Simulation summary

Within r²SCAN, YPtIn2 (space group Cmcm) is found to have an E_f of -0.89 eV/atom.